Computed values

r²SCAN run on CCr2Ga (P6_3/mmc) finished: shear modulus of elasticity = 95 GPa, elastic modulus (E) = 234 GPa
r²SCAN run on SrScGe (I4/mmm), no spin finished: shear modulus of elasticity = 38.5 GPa, elastic modulus (E) = 90 GPa
r²SCAN run on NaPb2S3 (Immm) finished: shear modulus of elasticity = 25 GPa, elastic modulus (E) = 63 GPa
r²SCAN+rVV10 run on PdSe (P4_2/m) finished: shear modulus of elasticity = 24 GPa, elastic modulus (E) = 67 GPa
r²SCAN+U run on Co2O4Sr (P2_1/m) finished: shear modulus of elasticity = 88 GPa, elastic modulus (E) = 224 GPa
r²SCAN run on Al2GaP3 (Cc) finished: shear modulus of elasticity = 53 GPa, elastic modulus (E) = 134 GPa
r²SCAN run on G-phase Co16Hf6Si7 finished: shear modulus of elasticity = 128 GPa, elastic modulus (E) = 319 GPa
r²SCAN run on InGa2AlO6 (P-1) finished: shear modulus of elasticity = 78 GPa, elastic modulus (E) = 203 GPa